Computed values

SiOCH model surface of methylated a-SiO<sub>2</sub> (2.8 Si-CH<sub>3</sub>/nm², 1.4 OH/nm²), reaction Mo(PhEt)2 → Mo(PhEt)* + PhEt (Mo(PhEt)2 = bis(ethylbenzene)molybdenum), at a gas pressure of 10 Pa, in a 1.45 nm² simulation cell by transition-state theory on r2SCAN+rVV10 (remark: this method missed its lab check on sticking probabilities; a higher saddle may lie on the way; a lower path may exist; an approximate top, which may be no true saddle; one patch of a glass that a learned potential made; the saddle covers only part of the step; the saddle may be that of another motion; the slab may have a lower form) → Arrhenius activation energy of the reaction from the adsorbed state (250 °C) 2.36 eV, log10 of the reverse rate constant in s⁻¹ (250 °C) 12.2, log10 of the reaction probability per collision (250 °C) -21.0
bare Cu(111), reaction HfCp(NMe2)3 → C11H22HfN3* + H* (by C-H scission; HfCp(NMe2)3 = (cyclopentadienyl)tris(dimethylamido)hafnium) at a full inhibitor layer of butanoic acid (bound by nPrCOOH → C4H7O2* + ½ H2; 6.1 per nm²), 1.48 nm² cell, gas at 10 Pa by transition-state theory on rev-vdW-DF2//r2SCAN+rVV10 (remark: not checked against measurements; a surface atom is drawn up, over an unknown barrier; from a constrained structure, not a true saddle; the inhibitors move aside, over an unknown barrier; with estimated vibrations) → Arrhenius activation energy of the reaction from the adsorbed state (250 °C) 3.40 eV, log10 of the rate constant of the reaction from the adsorbed state in s⁻¹ (250 °C) -20.0, log10 of the reaction probability per collision (250 °C) -35.6
clean (110) surface of tungsten, reaction HfCp2Cl2 → C10H9Cl2Hf* + H* (by C-H scission; HfCp2Cl2 = dichlorobis(cyclopentadienyl)hafnium) at a full inhibitor layer of butanethiol (bound by BuSH → C4H9S* + ½ H2; 6.1 per nm²), A = 1.48 nm² per cell by rev-vdW-DF2//r2SCAN+rVV10 (remark: not checked against measurements; from a constrained structure, not a true saddle; the inhibitors move aside, over an unknown barrier) → transition-state energy (relative to the separated reactants) 6.96 eV, activation barrier (from the adsorbed state) 7.29 eV, shift of the transition-state energy by the inhibitor (inhibited less uninhibited surface, each at its best site) 8.83 eV
TiN(100) (clean surface), tricarbonyl(cycloheptatriene)molybdenum adsorbed on a full inhibitor layer of pyridine (bound by pyridine → C5H4N* + ½ H2; 4.5 per nm²), at a gas pressure of 10 Pa, in a 1.78 nm² simulation cell by transition-state theory on rev-vdW-DF2//r2SCAN+rVV10 (remark: not checked against measurements; its electronic state is in doubt; with estimated vibrations) → log10 of the equilibrium fractional coverage by the intact molecule, ignoring reactions (250 °C) -10.2
amorphous HfO<sub>2</sub> with 6.7 OH/nm², 1-octanethiol adsorbed, at a gas pressure of 10 Pa, in a 2.39 nm² simulation cell by transition-state theory on HSE06-D3(BJ)//r2SCAN+rVV10 (remark: not checked against measurements; one patch of a glass that a learned potential made) → log10 of the equilibrium fractional coverage by the intact molecule, ignoring reactions (250 °C) -0.1
Mo(110)-(2×1)-O (0.5 ML, threefold hollow sites), reaction MoCl5 → MoCl4* + Cl*, at a gas pressure of 10 Pa, in a 1.12 nm² simulation cell by transition-state theory on optB88-vdW//r2SCAN+rVV10 (remark: r2SCAN+rVV10 missed its lab check on sticking probabilities; a higher saddle may lie on the way; an upper limit; includes a rearrangement of the surface; no saddle was found; the adsorbed molecule has a nearly broken bond) → log10 of the net rate per site in s⁻¹, ignoring competing reactions (150 °C) 4.2, log10 of the net rate per site in s⁻¹, ignoring competing reactions (250 °C) 4.1, log10 of the net rate per site in s⁻¹, ignoring competing reactions (350 °C) 4.1, log10 of the net rate per site in s⁻¹, ignoring competing reactions (450 °C) 4.1
clean (0001) surface of ruthenium, reaction C6H9* + H2 → BuCCH + H* at a full inhibitor layer of 1-hexyne (bound by BuCCH → C6H9* + ½ H2; 6.3 per nm²), at a gas pressure of 10 Pa, in a 1.57 nm² simulation cell by transition-state theory on rev-vdW-DF2//r2SCAN+rVV10 (remark: r2SCAN+rVV10 missed its lab check on layers' densities and losses) → Arrhenius activation energy of desorption of the gaseous product (250 °C) 1.50 eV, log10 of the rate constant of desorption of the gaseous product in s⁻¹ (250 °C) 6.5
amorphous Al<sub>2</sub>O<sub>3</sub> with 7.2 OH/nm², reaction O-H* + ZnEt2 → O-ZnEt* + C2H6 (ZnEt2 = diethylzinc) at a full inhibitor layer of (dimethylamino)trimethylsilane (bound by SiMe3(NMe2) + H* → SiC3H9* + C2H7N; 2.7 per nm²), less one molecule per cell,, at a gas pressure of 10 Pa, in a 1.11 nm² simulation cell by transition-state theory on HSE06-D3(BJ)//r2SCAN+rVV10 (remark: not checked against measurements; one patch of a glass that a learned potential made; the slab has a lower form; with estimated vibrations) → Arrhenius activation energy of the reaction from the adsorbed state (250 °C) 0.48 eV, log10 of the rate constant of the reaction from the adsorbed state in s⁻¹ (250 °C) 8.5, log10 of the reverse rate constant in s⁻¹ (250 °C) -5.4, Arrhenius activation energy of desorption of the gaseous product (250 °C) 0.34 eV, log10 of the rate constant of desorption of the gaseous product in s⁻¹ (250 °C) 11.7, log10 of the reaction probability per collision (250 °C) 0.0
wurtzite CoO(0001) with 5.7 bridging OH per nm² (a model of native cobalt oxide), reaction C6H11O* + H* → C6H12O at a full inhibitor layer of 3-hexyne (bound by hexyne + H* → C6H11*; 2.8 per nm²), A = 1.40 nm² per cell by transition-state theory on HSE06-D3(BJ)//r2SCAN+rVV10 (remark: r2SCAN+rVV10 missed its lab check on layers' densities and losses; the saddle may be that of another motion) → Arrhenius activation energy of the forward reaction (250 °C) 1.90 eV, log10 of the rate constant of the forward reaction in s⁻¹ (250 °C) -4.7, log10 of the reverse rate constant in s⁻¹ (250 °C) 11.4
clean (111) surface of platinum, (1,3-cyclohexadiene)(p-cymene)ruthenium adsorbed, at a gas pressure of 10 Pa, in a 1.07 nm² simulation cell by transition-state theory on optB88-vdW//r2SCAN+rVV10 (remark: not checked against measurements; crowded by its periodic images; its electronic state is in doubt; the adsorbed molecule has a nearly broken bond) → log10 of the equilibrium fractional coverage by the intact molecule, ignoring reactions (250 °C) 0.0
OH/H-terminated Si(100)-(2×1) (one of each per dimer, all OH on the same side of the dimer row), reaction O-[C3H9Si]* + MoCl5 → O-MoCl4* + [C3H9Si]Cl at a full inhibitor layer of (dimethylamino)trimethylsilane (bound by SiMe3(NMe2) + H* → SiC3H9* + C2H7N; 3.4 per nm²), less one molecule per cell,, at a gas pressure of 10 Pa, in a 1.18 nm² simulation cell by transition-state theory on r2SCAN+rVV10 (remark: not checked against measurements; an electron may have moved between the precursor and the surface; an unconfirmed saddle; its electronic state is in doubt; with estimated vibrations) → log10 of the prefactor of the reaction from the adsorbed state in s⁻¹ (400 °C) 11.3, log10 of the rate constant of the reaction from the adsorbed state in s⁻¹ (400 °C) -4.3